| Compound | Space group | Theory | Permittivity at 633 nm (ε1) | Permittivity at 633 nm (ε2) |
|---|---|---|---|---|
| Zr2RuGa8 | P4/mmm, #123 | DFT (r2SCAN) | -0.43 | 20 |
| Ca2CuAu3Zn4 | P-4m2 | DFT (r2SCAN) | -17 | 10 |
| W2MoNiB3 | Cmcm, #63 | DFT (r2SCAN) | 2.8 | 29 |
| BiCoPtO6 | P-31c | r2SCAN+U | 2.1 | 2.9 |
| LaPtZn | P-62m, #189 | DFT (r2SCAN) | -4.6 | 19 |
| Sr2Ni5Sn4 | C2/m, #12 | DFT (r2SCAN) | -3.8 | 12 |
| ZrTa5Ru6 | P2/m, #10 | DFT (r2SCAN) | 6.5 | 25 |
| Sc2PTe | R3m, #160 | DFT (r2SCAN) | 7.8 | 11 |
| Ca4RuZn | C2/c | DFT (r2SCAN) | -9.4 | 12 |
| Ti2MnAg | P4/mmm, #123 | DFT (r2SCAN) | 4.7 | 26 |
| Pt2AlSn | P21/m, #11 | DFT (r2SCAN) | -6.4 | 13 |
| HfTa5 | Cmmm, #65 | DFT (r2SCAN) | -6.8 | 7.1 |
| LaPdGa4 | Cmcm, #63 | DFT (r2SCAN) | -12 | 26 |
| HfZr2IrAu2In3 | Amm2 | DFT (r2SCAN) | 6.6 | 25 |
| Y2TeSe | P63/mmc, #194 | r2SCAN+rVV10 | -6.1 | 13 |
| FeAl2 | Fd-3m, #227 | DFT (r2SCAN) | 7.7 | 25 |